Simulation summary

rhombohedral Ba3As in R-3m, (11-20) surface, 9.2 Å thick | MS-PBEl | E_vac − EF 2.14 eV